First-principles data

crystal, functional, transition-state Si–C bond length for the bond being broken [Å], "imaginary frequency of the transition state (magnitude, rigid slab) [cm^-1]", net adsorbate charge at the transition state from Bader analysis [e], zero-point vibrational energy correction to the forward reaction barrier [eV]
dissociation of adsorbed cyclo[CH(SiCl)CHCHCHCH] into adsorbed Cp and SiCl on the Si-terminated (10-11) surface of hexagonal MoSi₂, rev-vdW-DF2, 2.89, 33, -0.97, -0.04